Formula & Symmetry & Case & Functional & E$_{f}$ [eV] \\
\hline
ordered YSc$_{1.5}$In$_{0.5}$N$_{3}$ & C2 & Y$_\text{Sc}^{×}$ center (site 1 of 3), 36-atom simulation cell, with respect to the elemental phases & DFT-r2SCAN & 0.51 \\